First-principles data

When MoCl5 adsorbed on a full inhibitor layer of FC6H4NH2 (bound by FC6H4NH2 + OH* → C6H5NF* + H2O; 3.6 per nm²) on amorphous Al₂O₃ with 7.2 OH per 100 Å² of surface (supercell area of 1.11 nm²) is calculated with transition-state theory on HSE06-D3(BJ)//r2SCAN+rVV10 (remark: not checked against measurements; one patch of a glass that a learned potential made; the adsorbed precursor is ionized, so this holds only at about one per cell; the slab has a lower form; with estimated vibrations), the Arrhenius desorption activation energy of the intact molecule at 400 °C is 1.25 eV, the log10[k_des,mol (s⁻¹)] at 250 °C is 4.5, the log10[k_des,mol (s⁻¹)] at 400 °C is 7.2 and the log10[k_des,mol (s⁻¹)] at 550 °C is 8.9.

When bis(cyclopentadienyl)dimethylhafnium adsorbed on a full inhibitor layer of aniline (bound by aniline → C6H6N* + ½ H2; 2.7 per nm²), less one molecule per cell, on clean (110) facet of W (supercell area of 1.48 nm²) is calculated with rev-vdW-DF2//r2SCAN+rVV10 (remark: not checked against measurements), the adsorption energy for molecular (undissociated) adsorption, negative if favourable is -0.93 eV.